Simulation summary

[r²SCAN+rVV10] clean InSb (110) facet, reaction Zn(C2H5)2(g) → ZnC2H5* + C2H5* (dissociative adsorption; ZnC2H5 goes to the Sb atom and C2H5 to the In atom) at two bonded surface atoms (bare In and bare Sb), 1.80 nm² supercell: Zn-Sb distance at the transition state (a bond that the reaction forms) = 2.66 Å, C-In distance at the transition state (a bond that the reaction forms) = 2.31 Å, Zn-C distance at the transition state (a bond that the reaction breaks) = 2.49 Å, lower bound on the transition state's imaginary frequency = 63 cm-1